Simulation summary

Compound & Space group & Method & Remark & net magnetization [Bohr magnetons per atom] \\
\hline
CuAuS & Fd-3m & DFT-r2SCAN & - & 0.00 \\
KSb(BO3)2 & P-3 & DFT-r2SCAN & - & 0.00 \\
LiGaO$_2$ & I4$_1$/amd & DFT-r2SCAN & - & 0.00 \\
Li6NS & P-3m1 & DFT-r2SCAN & the magnetic order is undecided & 0.04 \\